{"compound": "ScRuRhAl", "space_group": "Pmmm", "method": "r2SCAN", "calculated band gap [eV]": 0.00}